First-principles data

an optimally tuned hybrid with spin-orbit coupling gives tetragonal CsAuBr3 perovskite (I4/mmm) a theoretical band-gap energy of 1.68 eV. In the lab, it shows a band gap of 1.6 eV.
DFT (r2SCAN) gives La3K3Te2S4 (R-3m, rhombohedral) a clamped-ion permittivity ε∞ computed with the r2SCAN functional of 5.00.
hybrid DFT (HSE06) predicts that Li3PS4 (I-42m, tetragonal) has a theoretical band-gap energy of 4.04 eV.
hybrid DFT (HSE06) predicts that Ni3B2O6 kotoite has a net magnetic moment μ of 0.00 Bohr magnetons per atom.
r2SCAN+rVV10 gives EuHO (P4/nmm, tetragonal) a ρ_calc of 6.56 g/cm3, a cohesive energy of 4.39 eV atom⁻¹ and an electronic DOS g(EF) of 0.52 per eV per atom.
PBE+U gives MnNiTl2Cl6 (P4/mmm, tetragonal) a cell volume per atom of 25.1 A^3/atom.
DFT (r2SCAN) predicts that Ni2Na3O5 (C2/m, monoclinic) has a ΔEf of -1.34 eV atom⁻¹.
DFT (r2SCAN) predicts that Sn4IrLi (I4/mcm, tetragonal) has a bulk modulus K of 80 GPa.
r2SCAN+rVV10 gives GdO2H2Cl (P21/m, monoclinic) a maximum local moment m_max of 6.89 Bohr magnetons, a Js of 0.00 T and an energy of the lowest non-ferromagnetic order relative to the ferromagnetic state of -1 meV per magnetic atom.
DFT (r2SCAN) gives B2 ScCd (Pm-3m) a ρ_calc of 5.98 g/cm3, a cohesive energy of 2.87 eV atom⁻¹ and an electronic DOS g(EF) of 0.81 per eV per atom.
r2SCAN+rVV10 predicts that TaRb2CsTe5 (P21, monoclinic) (remark: metallic, and in good metals electrons carry most of the heat) has a Debye velocity vD of 1.44 km/s, a maximum speed of sound in any direction of 3.05 km/s, a speed of the slowest acoustic mode in its slowest direction of 0.94 km/s, a polycrystalline acoustic impedance of 13.0 MRayl and a Cahill minimum thermal conductivity κ_min at 300 K of 0.25 W/mK.
DFT (r2SCAN) gives InOsLa6Ge (Immm, orthorhombic) a ΔEf of -0.46 eV atom⁻¹.